Relaxed structures from a DFT study of randomly placed S atoms on Al sites in CuAl2 (I4/mcm); 6.2 per 100 lattice sites, or 9% of the Al sites

They can include metastable forms, forms that only their symmetry keeps from distorting, and reference structures, such as a clean host or a free molecule. Many lattices were held, and may come from another functional. Learned potentials proposed many of the starting structures, and made any amorphous part.

A periodic cell (127 Al, 70 Cu and 13 S atoms), relaxed in PBEsol with the lattice free:
210
Lattice="-12.0244 -5.9975 4.8917 -5.9909 11.9622 -4.8803 -3.0079 -8.9873 -12.2239" pbc="T T T"
Cu -8.964 2.951 -15.847
S -9.595 0.554 -15.532
Al -7.976 -1.033 -14.59
Cu -8.981 -3.009 -13.424
Cu -12.002 -0.058 -13.444
Cu -8.917 2.996 -13.417
Al -11.017 -3.984 -12.43
Al -13.081 -1.943 -12.311
Al -14.078 0.886 -12.29
Al -10.962 1.948 -12.264
Al -3.975 -6.985 -12.191
Al -7.976 -4.987 -12.238
Al -16.983 -4.036 -12.248
Al -6.981 -2.074 -12.155
Al -15.969 -0.999 -12.206
Al -9.962 -0.977 -12.209
Al -8.045 0.933 -12.219
Al -5.095 -3.994 -12.12
Al -18.897 -2.138 -12.125
S -9.616 -6.551 -11.34
Cu -11.96 -6.086 -11.061
Cu -8.996 -8.987 -10.957
Cu -18.01 -6.022 -10.979
Cu -14.974 -3.021 -11.005
Cu -9.053 -3.033 -10.986
Cu -12.008 -0.053 -11.021
Cu -6.038 0.009 -10.969
Cu -8.994 2.994 -11.005
Cu -6.025 -6.023 -10.948
S -12.565 -3.711 -10.646
Al -14.008 -6.969 -9.863
Al -13.113 1.884 -9.917
Al -10.947 4.086 -9.889
Al -9.974 -11.019 -9.76
Al -13.038 -9.995 -9.781
Al -17.088 -8.065 -9.769
Al -15.976 -5.014 -9.835
Al -3.97 -5.044 -9.778
Al -6.989 -3.96 -9.763
Al -17.022 -2.041 -9.755
Al -11.026 -1.998 -9.759
Al -20.051 -0.972 -9.756
Al -8.043 -0.973 -9.8
Al -14.105 -0.948 -9.776
Al -16.004 0.917 -9.776
Al -9.976 0.957 -9.778
Al -6.967 2.053 -9.785
Al -8.037 5.054 -9.807
Al -6.88 -9.919 -9.663
Al -4.966 -8.021 -9.738
Al -18.886 -3.944 -9.731
Al -5.088 -2.039 -9.735
Al -11.129 -8.165 -9.626
Al -7.901 -7.077 -9.631
Al -9.983 -5.006 -9.574
Cu -12.05 -6.055 -8.563
Cu -9.032 -2.969 -8.56
Cu -18.028 0.012 -8.555
Cu -15.057 2.906 -8.57
Cu -9.008 3.006 -8.561
Cu -12.013 -11.975 -8.518
Cu -14.997 -8.977 -8.542
Cu -8.978 -9.014 -8.522
Cu -18.003 -6.007 -8.514
Cu -5.978 -5.991 -8.529
Cu -15.037 -3.044 -8.544
Cu -12.04 -0.04 -8.547
Cu -6.05 0.006 -8.538
Cu -5.965 5.988 -8.546
S -11.493 2.375 -8.283
S -15.943 -6.985 -7.579
Al -14.212 -5.218 -7.504
Al -10.001 -6.972 -7.354
Al -3.897 -6.893 -7.379
Al -8.092 -5.036 -7.373
Al -11.163 -3.958 -7.37
Al -5.106 -3.859 -7.364
Al -13.032 -2.038 -7.394
Al -3.955 -0.897 -7.355
Al -8.072 0.989 -7.352
Al -5.046 2.088 -7.437
Al -7.021 3.959 -7.365
S -13.834 4.663 -7.355
Al -9.947 5.046 -7.377
Al -8.022 6.913 -7.406
Al -14.099 -11.064 -7.319
Al -11.015 -9.986 -7.296
Al -12.943 -8.097 -7.301
Al -6.88 -8.105 -7.259
Al -2.034 -4.973 -7.341
Al -17.091 -3.935 -7.304
Al -18.971 -2.013 -7.302
Al -16.029 -1.031 -7.333
Al -10.025 -0.979 -7.306
Al -14.086 0.861 -7.284
Al -17.105 2.041 -7.344
Al -7.099 -1.923 -7.21
Cu -9.143 -3.056 -6.165
Cu -12.047 -12 -6.11
Cu -15.04 -9.019 -6.121
Cu -9.014 -8.969 -6.104
Cu -12.121 -5.997 -6.149
Cu -6.041 -5.926 -6.141
Cu -14.999 -3.133 -6.128
Cu -3.016 -2.93 -6.148
Cu -12.043 -0.1 -6.081
Cu -18.035 0.004 -6.113
Cu -5.953 0.097 -6.122
Cu -14.974 2.885 -6.088
Cu -9.079 2.993 -6.112
Cu -5.957 5.889 -6.11
Cu -11.968 5.986 -6.11
Cu -8.978 8.955 -6.113
S -11.164 3.88 -5.383
Al -8.091 -6.884 -5.033
Al -9.996 -5.082 -4.98
Al -3.939 -4.985 -5
Al -7.038 -3.878 -4.979
Al -14.129 -0.973 -4.981
Al -9.924 0.832 -5.02
Al -12.768 2.135 -4.991
Al -7.035 7.822 -4.99
Al -12.988 -9.93 -4.887
Al -11.088 -8.006 -4.946
Al -14.1 -6.984 -4.877
Al -11.274 -2.221 -4.941
Al -17.04 -2.035 -4.899
Al -5.054 -2.007 -4.948
Al -16.031 0.93 -4.946
Al -3.869 0.941 -4.941
Al -18.949 2.055 -4.893
Al -5.155 3.798 -4.883
Al -17.022 3.922 -4.867
Al -9.901 6.948 -4.879
Al -16.031 -5.07 -4.847
S -13.006 -3.89 -4.755
Al -8.046 4.996 -4.849
S -6.738 1.943 -4.74
Al -14.068 5.004 -4.717
S -8.443 -0.63 -3.796
Cu -15.059 -8.983 -3.7
Cu -12.067 -5.929 -3.699
Cu -5.96 -5.894 -3.731
Cu -15.014 -2.963 -3.675
Cu -9.144 -3.013 -3.748
Cu -3.01 -2.993 -3.696
Cu -12.08 -0.032 -3.69
Cu -5.943 -0.004 -3.669
Cu -8.774 2.795 -3.72
Cu -14.944 2.903 -3.664
Cu -3.037 2.958 -3.665
Cu -11.966 5.982 -3.671
Cu -6.004 5.917 -3.648
Cu -8.922 8.953 -3.629
S -14.055 0.818 -2.555
Al -10.946 1.996 -2.592
Al -9.964 4.927 -2.562
Al -13.039 -7.999 -2.477
Al -10.249 -7.148 -2.479
Al -7.977 -4.854 -2.537
Al -4.956 -4.007 -2.488
Al -3.924 -0.982 -2.507
Al -15.865 -0.822 -2.451
Al -15.935 4.977 -2.469
Al -3.956 4.994 -2.455
Al -11.044 8.042 -2.497
Al -11.054 -3.985 -2.377
Al -0.967 -2.019 -2.447
Al -10.272 -1.199 -2.42
Al -17.093 2.038 -2.431
Al -4.995 1.952 -2.353
Al -12.901 3.899 -2.429
Al -6.878 3.88 -2.42
Al -8.072 6.851 -2.406
Al -14.032 -4.956 -2.254
Al -13.032 -2.103 -2.338
Al -2.088 0.885 -2.316
Al -14.053 6.887 -2.337
Al -7.897 0.971 -2.05
S -6.563 -2.458 -1.526
Cu -9.04 2.993 -1.319
Cu -11.981 5.953 -1.251
Cu -11.982 -5.998 -1.227
Cu -9.072 -3.033 -1.185
Cu -15.136 -2.904 -1.233
Cu -5.909 -0.119 -1.187
Cu -12.077 -0.009 -1.218
Cu -14.974 2.892 -1.227
Cu -3.014 2.951 -1.167
Al -2.053 -0.919 -0.099
Al -10.051 0.984 -0.07
Al -11.075 3.852 -0.144
Al -16.878 3.998 -0.058
Al -14.002 -6.978 -0.003
Al -9.929 -5.105 0.018
Al -11.027 -2.025 0.046
Al -7.118 -4.135 0.099
Al -4.86 -1.957 0.148
Al -14.158 -0.921 0.064
Al -3.911 0.91 0.062
Al -16.047 0.958 0.077
Al -12.97 2.01 0.095
Al -8.107 -0.871 0.162
S -12.672 -3.63 0.949
Cu -12.003 -5.995 1.226
Cu -12.03 -0.026 1.226
Cu -9.011 -3.019 1.27
Al -10.922 -4.068 2.585
Al -13.138 -1.895 2.581
Cu -11.971 -6.019 3.695

A periodic cell (127 Al, 70 Cu and 13 S atoms), relaxed in PBEsol with the lattice free:
210
Lattice="-2.9453 -3.0323 -12.2164 -2.9985 -15.0382 2.426 -14.9697 3.0162 2.5084" pbc="T T T"
Cu -5.861 -5.946 -10.95
Cu -8.905 -2.984 -10.971
Cu -2.966 -2.974 -10.988
Al -7.978 -12.995 -9.932
Al -6.909 -10.026 -9.798
Al -11.019 -8.082 -9.757
Al -4.978 -8.072 -9.785
Al -9.866 -5.017 -9.815
Al -4.998 -2.047 -9.762
Al -9.854 -11.139 -9.65
Al -3.876 -5.04 -9.741
Al -12.928 -4.006 -9.746
Al -6.832 -3.929 -9.739
Al -14.041 -0.889 -9.727
S -8.314 -6.634 -8.854
Cu -5.954 -12.104 -8.591
Cu -14.839 -8.956 -8.551
Cu -8.973 -8.999 -8.558
Cu -11.86 -5.977 -8.564
Cu -2.976 -2.986 -8.551
Cu -8.864 -14.982 -8.535
Cu -11.939 -12.058 -8.529
Cu -17.895 -6.052 -8.498
Cu -5.927 -6.049 -8.532
Cu -14.881 -2.963 -8.531
Cu -8.848 -3.046 -8.52
Al -5.137 -15.89 -7.363
S -6.892 -14.13 -7.396
Al -20.007 -11.173 -7.445
Al -13.986 -11.062 -7.421
Al -8.014 -11.018 -7.35
Al -4.968 -10.096 -7.398
Al -3.891 -7.029 -7.371
Al -9.931 -1.028 -7.429
Al -10.944 -15.984 -7.284
Al -18.987 -14.05 -7.297
Al -12.914 -14.099 -7.31
Al -15.938 -12.992 -7.314
Al -9.95 -12.963 -7.274
Al -11.05 -9.969 -7.312
Al -18.902 -8.047 -7.282
Al -15.816 -6.921 -7.314
Al -13.923 -5.022 -7.309
Al -16.939 -3.978 -7.328
Al -4.957 -3.988 -7.292
Al -10.882 -3.916 -7.313
Al -12.836 -2.033 -7.32
Al -6.848 -2.03 -7.322
Al -15.895 -0.945 -7.282
Al -6.82 -8.184 -7.2
Al -12.987 -7.926 -7.183
Al -9.996 -7.032 -7.19
Al -7.804 -4.909 -7.196
S -17.291 -9.736 -6.549
Cu -15.031 -9.097 -6.155
Cu -14.977 -14.992 -6.106
Cu -8.92 -15.019 -6.101
Cu -6.035 -12.102 -6.144
Cu -18.026 -12.006 -6.123
Cu -12 -12.046 -6.108
Cu -8.976 -9.013 -6.097
Cu -5.852 -6.071 -6.095
Cu -17.883 -6.044 -6.062
Cu -11.873 -5.922 -6.123
Cu -2.878 -3.075 -6.068
Cu -14.911 -3.011 -6.09
Cu -8.842 -2.966 -6.051
Cu -11.904 0.016 -6.121
Al -17.026 -14.061 -4.966
Al -12.964 -9.986 -4.981
Al -12.788 -3.853 -4.969
Al -5.047 -2.108 -4.95
Al -11.005 -14.118 -4.853
Al -13.977 -13.009 -4.895
Al -8.082 -12.938 -4.851
Al -3.983 -11.069 -4.925
Al -9.958 -11.024 -4.912
Al -6.966 -10.058 -4.905
Al -5.018 -8.189 -4.938
Al -11.052 -8.066 -4.885
Al -7.948 -6.978 -4.882
Al -3.812 -5.112 -4.897
Al -9.811 -5.023 -4.883
Al -16.969 -2.038 -4.875
Al -10.859 -1.976 -4.9
Al -13.949 -0.952 -4.938
Al -7.937 -0.938 -4.861
Al -15.909 0.95 -4.925
Al -6.911 -16.055 -4.826
Al -5.001 -14.131 -4.811
Al -15.876 -11.166 -4.8
Al -18.968 -10.019 -4.757
Al -16.901 -7.985 -4.82
Al -16.001 -4.882 -4.805
Al -6.888 -4.094 -4.757
S -14.363 -6.499 -3.926
Cu -8.925 -15.032 -3.672
Cu -5.95 -12.058 -3.714
Cu -17.986 -12.021 -3.653
Cu -11.936 -12.031 -3.693
Cu -2.916 -9.062 -3.724
Cu -14.938 -9.035 -3.687
Cu -8.95 -9.013 -3.671
Cu -5.82 -6.136 -3.683
Cu -11.886 -5.983 -3.707
Cu -14.879 -2.878 -3.653
Cu -11.899 -0.011 -3.688
Cu -17.949 -6.068 -3.637
Cu -8.895 -2.976 -3.602
Cu -3.008 -2.986 -3.637
Al -5.103 -16.012 -2.554
Al -12.861 -14.094 -2.47
Al -6.932 -14.041 -2.532
Al -16.095 -13.22 -2.523
Al -9.899 -12.991 -2.461
Al -7.971 -11.089 -2.469
Al -13.817 -10.966 -2.54
Al -4.935 -10.101 -2.465
Al -10.938 -10.041 -2.463
Al -17.08 -9.896 -2.529
Al -6.814 -8.212 -2.541
Al -9.946 -7.056 -2.489
Al -3.887 -7.084 -2.479
Al -5.019 -4.063 -2.517
Al -11.022 -3.926 -2.515
S -4.124 -0.823 -2.519
Al -3.943 -13.075 -2.421
Al -12.83 -8.151 -2.413
Al -13.761 -4.781 -2.383
Al -12.884 -2.014 -2.443
Al -9.95 -0.868 -2.442
Al -15.966 -7.112 -2.271
Al -1.013 -2.171 -2.308
Al -15.77 -0.789 -2.315
S -6.978 -2.706 -2.101
S -14.142 1.039 -2.142
S -17.124 -3.697 -1.715
S -8.3 -5.626 -1.523
Cu -2.925 -9.105 -1.274
Cu -8.93 -14.973 -1.245
Cu -17.939 -12.052 -1.155
Cu -5.953 -12.125 -1.24
Cu -11.934 -12.046 -1.247
Cu -14.937 -9.091 -1.194
Cu -8.932 -9.096 -1.241
Cu -5.917 -6.108 -1.245
Cu -11.911 -6.036 -1.242
S -2.665 -5.444 -1.224
Cu -14.991 -2.95 -1.194
Cu -3.066 -2.998 -1.176
Cu -9.181 -2.851 -1.186
Cu -12.065 0.038 -1.222
Cu -5.871 0.162 -1.198
S -15.538 -11.495 -0.953
Al -7.862 -0.997 -0.275
Al -13.905 -13.043 -0.053
Al -5.003 -8.164 -0.051
Al -11.008 -8.128 -0.134
Al -5.249 -14.264 -0.003
Al -10.938 -14.047 -0.003
Al -8.034 -12.856 -0.02
Al -3.895 -11.16 -0.036
Al -9.976 -11.027 -0.004
Al -6.905 -10.058 -0.05
Al -7.816 -7.29 0.026
Al -1.816 -7.234 -0.004
Al -13.868 -7.083 -0.009
Al -10.043 -4.88 -0.016
Al -6.937 -3.985 0.027
Al -10.156 1.138 -0.032
Al -12.866 -9.978 0.069
Al -16.979 -8.165 0.1
Al -15.745 -5.181 0.08
Al -12.891 -3.993 0.07
Al -0.897 -3.945 0.06
Al -11.1 -1.993 0.079
Al -4.967 -1.956 0.073
Al -14.013 -1.042 0.135
Al -2.058 -0.925 0.097
Al -4.25 -4.765 0.384
Cu -5.971 -12.059 1.199
Cu -11.975 -12.025 1.214
Cu -8.994 -9.061 1.248
Cu -2.949 -9.066 1.19
Cu -14.899 -9.027 1.246
Cu -6.042 -6.141 1.227
Cu -8.913 -2.971 1.218
Cu -18.171 -12.146 1.308
Cu -11.928 -6.026 1.253
Cu -14.869 -3.082 1.276
Cu -12.002 0.041 1.252
S -8.337 0.59 1.504
S -9.662 -6.669 1.663
Al -3.997 -13.071 2.313
Al -16.967 -10.139 2.333
Al -9.824 -12.805 2.359
Al -14.048 -11.101 2.407
Al -16.006 -12.968 2.512
Al -7.908 -10.968 2.475
Al -11.045 -9.963 2.451
Al -15.842 -7.029 2.467
Al -13.956 -5.089 2.508
Al -11.011 -3.862 2.487
Al -12.931 -2.002 2.53
Al -14.002 1.02 2.517
Al -6.917 -13.974 2.551
Al -12.986 -7.977 2.624
Cu -15.012 -9.119 3.64
Cu -18.062 -12.084 3.695
Cu -11.996 -12.01 3.682

A periodic cell (127 Al, 70 Cu and 13 S atoms), relaxed in PBEsol with the lattice free:
210
Lattice="12.0374 -6.0116 0.0007 -2.9958 -8.9919 12.1473 -3.0344 -9.0656 -12.2119" pbc="T T T"
Cu -2.89 -8.969 -10.96
Al 3.981 -13.044 -9.783
Al 2.058 -11.132 -9.792
Al 7.03 -14.083 -9.745
Al -0.901 -10.007 -9.717
Cu 3.046 -15.128 -8.597
Cu 0.049 -12.095 -8.564
Cu 6.036 -12.062 -8.558
Cu 3.019 -9.076 -8.572
Cu -2.963 -9.047 -8.529
Al 5.049 -14.079 -7.384
Al 2.066 -13.118 -7.372
Al 3.95 -11.174 -7.448
Al 0.965 -10.011 -7.404
Al 6.962 -10.019 -7.352
Al 6.957 -15.919 -7.313
Al -0.879 -14.209 -7.348
Al 8.071 -13.055 -7.333
Al -1.954 -11.053 -7.299
Al -0.932 -8.076 -7.293
Cu 3.008 -9.105 -6.181
Cu 5.93 -18.028 -6.111
Cu 3.065 -15.175 -6.148
Cu 0.008 -12.106 -6.149
Cu 6.016 -12.095 -6.128
Cu -2.983 -9.106 -6.086
Cu -0.079 -6.008 -6.081
Al 7.12 -19.963 -5.107
Al 2.096 -11.224 -5.063
Al 8.15 -11.167 -5.058
Al 7.011 -8.003 -5.068
Al 1.983 -17.127 -4.957
Al 7.992 -17.113 -4.99
Al 0.985 -14.29 -5.01
Al -2.083 -13.086 -5.013
Al 3.968 -13.143 -4.953
Al 4.821 -10.205 -5.038
Al -0.829 -10.003 -5.042
Al -0.987 -3.902 -4.996
Al -0.983 -16.119 -4.896
Al 5.209 -15.904 -4.909
Al -2.044 -7.056 -4.886
Al 3.923 -7.03 -4.947
Al 7.168 -13.974 -4.741
Cu 0.008 -12.377 -3.781
Cu 6.125 -18.103 -3.67
Cu 3.074 -15.248 -3.704
Cu -3.068 -15.066 -3.704
Cu 5.871 -12.079 -3.678
Cu 2.982 -9.081 -3.734
Cu 9.04 -8.979 -3.72
Cu -0.129 -5.893 -3.672
Cu -2.904 -9.17 -3.646
S 0.642 -8.875 -3.621
S 6.49 -9.714 -3.41
S -2.006 -11.334 -3
S 4.062 -17.365 -2.743
Al 11.215 -8.041 -2.583
Al 7.975 -7.044 -2.556
Al 5.294 -20.289 -2.523
Al 2.203 -18.964 -2.469
Al -1.973 -17.152 -2.486
S -5.014 -15.993 -2.473
Al 0.943 -16.031 -2.528
Al 7.014 -15.943 -2.497
Al 4.965 -14.122 -2.467
Al 10.009 -10.88 -2.471
Al 5.044 -8.035 -2.481
Al 4.075 -4.999 -2.468
Al 0.969 -3.949 -2.474
Al -1.065 -14.299 -2.424
Al -3.841 -12.914 -2.419
Al 3.83 -11.037 -2.435
Al -1.144 -7.89 -2.384
S 1.753 -12.308 -2.285
Al 1.08 -10.098 -1.67
S 2.465 -6.582 -1.577
S 8.226 -12.13 -1.518
Cu 3.141 -21.038 -1.309
Cu 0.071 -18.099 -1.287
Cu 6.085 -18.143 -1.279
Cu 2.821 -14.955 -1.299
Cu -0.419 -12.082 -1.295
Cu -3.131 -15.089 -1.24
Cu 8.929 -14.946 -1.243
Cu 5.767 -12.096 -1.236
Cu 3.118 -8.899 -1.231
Cu 9.164 -8.852 -1.236
Cu -0.105 -5.964 -1.222
Cu 6.083 -6.026 -1.25
Cu 3.054 -3.015 -1.232
S 9.742 -6.511 -0.895
Al 4.817 -16.179 -0.227
Al 1.022 -20.111 -0.09
Al -1.978 -19.078 -0.084
Al 0.726 -14.193 -0.061
Al 3.975 -19.033 0.003
Al 2.005 -17.122 -0.031
Al 8.02 -17.057 -0.019
Al -1.091 -16.145 -0.05
Al 6.755 -14.226 -0.012
Al 3.892 -13.132 -0.026
Al -1.126 -9.989 -0.003
Al 5.034 -9.979 0.001
Al 7.023 -8.098 -0.03
Al 8.08 -4.979 0.017
Al 1.876 -4.875 -0.009
Al 5.122 -3.971 -0.02
Al -0.935 -3.892 0.005
Al 1.027 -1.97 -0.005
Al 5.108 -21.953 0.07
Al 6.968 -20.059 0.087
Al -3.86 -17.157 0.074
Al -2.19 -13.056 0.072
Al -2.09 -6.955 0.062
Al 4.171 -7.05 0.077
Al 0.867 -8.081 0.192
Al 7.723 -10.819 0.352
S 2.242 -11.53 0.864
Cu 2.892 -15.09 1.131
Cu 3.018 -21.076 1.16
Cu -0.001 -18.101 1.159
Cu 5.976 -17.993 1.153
Cu -3.029 -15.067 1.224
Cu 8.944 -15.004 1.163
Cu 5.827 -12.162 1.185
Cu -0.109 -12.049 1.16
Cu 3.015 -8.985 1.224
Cu 9.066 -9.011 1.198
Cu 6.122 -6.062 1.199
Cu -0.042 -5.97 1.229
Cu 3.051 -3.015 1.212
Al 10.977 -7.818 2.142
Al 7.949 -13.016 2.32
Al 9.874 -11.114 2.347
Al 5.055 -20.072 2.392
Al 2.067 -19.024 2.353
Al -2.022 -17.078 2.433
Al 3.933 -17.089 2.394
Al 0.905 -16.048 2.385
Al 6.941 -15.983 2.388
Al -0.992 -14.113 2.443
Al 4.967 -14.139 2.375
Al -3.994 -12.967 2.406
Al -2.099 -11.042 2.419
Al 5.046 -8.078 2.431
Al -1.021 -8.027 2.406
Al 8.205 -6.935 2.356
Al 4.041 -5.084 2.41
Al 1.172 -4.11 2.425
Al -5.045 -15.965 2.466
Al 1.776 -13.228 2.482
Al 3.96 -11.039 2.45
Al 0.862 -9.916 2.529
Al 2.069 -6.952 2.452
S 6.57 -9.743 3.181
Cu 5.999 -18.012 3.578
Cu 2.983 -15.05 3.593
Cu 9.005 -14.992 3.597
Cu -0.067 -12.026 3.637
Cu 6.008 -12.038 3.612
Cu -3.015 -15.017 3.652
Cu 2.985 -9.028 3.651
Cu 9.231 -8.96 3.661
Cu 0.019 -6.024 3.664
S -0.486 -3.392 3.891
Al 5.098 -15.898 4.741
Al 6.956 -20.065 4.798
Al 2.053 -17.09 4.79
Al 8.062 -17.039 4.805
Al 7.021 -14.013 4.844
Al 3.931 -12.951 4.831
Al 1.982 -11.086 4.825
Al 8.298 -11.086 4.757
Al -0.978 -9.985 4.828
Al 7.192 -7.942 4.759
Al 4.041 -7.035 4.842
Al -1.046 -16.064 4.946
Al 0.863 -14.146 4.908
Al -2.09 -12.98 4.856
Al 4.873 -10.11 4.901
Al 0.976 -8.102 4.875
Al -1.92 -7.03 4.866
Cu 5.998 -17.99 5.984
Cu 3.008 -15.008 6.016
Cu -2.968 -8.972 6.026
Cu -0.045 -12.053 6.065
Cu 6.046 -12.011 6.059
Cu 2.998 -9.073 6.08
Cu 0.089 -6.091 6.085
S 6.69 -9.685 6.489
Al 8.178 -12.869 7.148
Al 7.018 -15.943 7.213
Al 2.021 -13.015 7.208
Al -1.015 -14.12 7.255
Al 5.069 -14.036 7.262
Al -2.014 -11.019 7.251
Al 1.018 -10.05 7.29
Al -0.865 -8.118 7.265
Al 3.94 -11.162 7.387
Cu 2.988 -15.042 8.445
Cu -2.956 -8.942 8.449
Cu 0.022 -12.059 8.485
Cu 6.094 -11.976 8.488
Cu 3.117 -9.073 8.508
Al 7.053 -13.958 9.494
Al 4.059 -12.973 9.737
Al 2.12 -11.086 9.724
Al -0.895 -9.995 9.678
Cu -2.881 -8.913 10.943
